Computed values

With r²SCAN, we obtain for a single ruthenium impurity atom in TiScN<sub>2</sub> (space group R-3m, No. 166) a solution energy of Ru of 1.38 eV, an E<sub>sol</sub>(Ru) at the solubility limit of 1.38 eV and a volume change per Ru solute atom of -0.1 Å3.
With r²SCAN, we obtain for a dilute Ru solute in YHf3N4 (space group P63/mmc) a solution energy of Ru of 1.87 eV, an E<sub>sol</sub>(Ru) at the solubility limit of 1.99 eV and a volume change per Ru solute atom of -3.1 Å3.
With r²SCAN, we obtain for a single ruthenium impurity atom in GaTi<sub>4</sub>N<sub>2</sub> (space group Cmcm, No. 63) a solution energy of Ru of 0.08 eV, an E<sub>sol</sub>(Ru) at the solubility limit of 1.18 eV and a volume change per Ru solute atom of 0.0 Å3.
Calculations on a single ruthenium impurity atom in Zr<sub>5</sub>BN<sub>4</sub> (space group I4/m, No. 87) with r²SCAN yield a solution energy of Ru of 3.00 eV, an E<sub>sol</sub>(Ru) at the solubility limit of 4.09 eV and a volume change per Ru solute atom of 10.4 Å3.
With r²SCAN, we obtain for a single ruthenium impurity atom in ZrHf<sub>5</sub>N<sub>6</sub> (space group C2/m, No. 12) a solution energy of Ru of 1.87 eV, an E<sub>sol</sub>(Ru) at the solubility limit of 1.87 eV and a volume change per Ru solute atom of 3.0 Å3.
With r²SCAN, we obtain for a dilute Ru solute in tetragonal WSi2 (space group I4/mmm) a solution energy of Ru of -0.52 eV, an E<sub>sol</sub>(Ru) at the solubility limit of 1.18 eV and a volume change per Ru solute atom of -1.7 Å3.
With r²SCAN, we obtain for a single ruthenium impurity atom in Ti<sub>8</sub>CN<sub>4</sub> (space group P-4m2, No. 115) a solution energy of Ru of 1.25 eV, an E<sub>sol</sub>(Ru) at the solubility limit of 2.56 eV and a volume change per Ru solute atom of -2.7 Å3.
With r²SCAN, we obtain for a single ruthenium impurity atom in Ti<sub>3</sub>ScN<sub>4</sub> (space group Cmmm, No. 65) a solution energy of Ru of 1.63 eV, an E<sub>sol</sub>(Ru) at the solubility limit of 1.63 eV and a volume change per Ru solute atom of 0.1 Å3.
Calculations on a single ruthenium impurity atom in Hf<sub>2</sub>YN<sub>3</sub> (space group P-3m1, No. 164) with r²SCAN yield a solution energy of Ru of 2.96 eV, an E<sub>sol</sub>(Ru) at the solubility limit of 3.08 eV and a volume change per Ru solute atom of -3.1 Å3.
Calculations on a single ruthenium impurity atom in Co<sub>10</sub>FeB<sub>3</sub> (space group Fm-3m, No. 225) with r²SCAN yield a solution energy of Ru of 0.02 eV, an E<sub>sol</sub>(Ru) at the solubility limit of 0.16 eV and a volume change per Ru solute atom of 0.4 Å3.